Task: estimate the r2SCAN meta-GGA result for Ag2LiScF6 (space group Fm-3m) (at 6 GPa).
Answer: mean electron mass 0.48 m_e

Task: estimate the DFT (PBEsol) result for HfZrSi2O8 (space group C222) (remark: doubtful).
Answer: mean electron mass 1.17 m_e

Q: What does DFT-LDA give for orthorhombic Al₃P₂As (space group Imm2) (remark: doubtful)?
A: The mean electron mass is 0.32 m_e.

Task: estimate the DFT-LDA result for trigonal magnesium zinc selenide (MgZnSe₂) (space group P3m1).
Answer: mean electron mass 0.12 m_e

Task: estimate the DFT (PBEsol) result for high tridymite (SiO₂) (under biaxial strain of +1% in the (0001) plane).
Answer: mean electron mass 0.58 m_e
Experiment gives SiO2 (amorphous) an electron mass of 0.5 m_e (film, tunnelling effective mass, thermally grown thin oxide, Fowler-Nordheim tunnelling).

Task: estimate the r2SCAN meta-GGA result for rhombohedral ZrSiC₂ (space group R3m).
Answer: mean electron mass 0.52 m_e

Task: estimate the DFT (PBEsol) result for orthorhombic lithium indium hafnium oxide (LiInHf₂O₆) (space group Pmm2) (at a pressure of 12 GPa).
Answer: mean electron mass 0.51 m_e

Q: What does DFT (PBEsol) give for hexagonal CrSi₂ (uniaxially strained by +1.2% along [0001])?
A: The mean electron mass is 0.79 m_e.
As measured, unstrained CrSi2 (C40, P6222) has an electron mass of 7 m_e (density-of-states, approximate).